## IrRh$_5$Mg$_4$ (space group P4/mmm)
r2SCAN results
cell volume per atom: 14.6 A^3/atom

## Fe4Rh2Pd5 (space group C2/m)
r2SCAN results
cell volume per atom: 14.0 A^3/atom

## AuSr$_3$ (space group Cmcm)
r²SCAN+rVV10 results
cell volume per atom: 40.5 A^3/atom

## Na2InAlTe4 (space group I-4)
r²SCAN+rVV10 results
cell volume per atom: 35.0 A^3/atom

## In$_5$Ti$_5$Hf$_2$ (space group C2/m)
r2SCAN results
cell volume per atom: 19.7 A^3/atom

## Ga$_4$PtY (space group P$\bar{1}$)
r2SCAN results
cell volume per atom: 18.3 A^3/atom

## Ca$_2$Sr$_5$Ba$_4$ (space group C2/m)
r2SCAN results
cell volume per atom: 57.8 A^3/atom

## RuAgCs$_2$Cl$_6$ (space group P$\bar{3}$m1)
r²SCAN+rVV10 results
cell volume per atom: 27.4 A^3/atom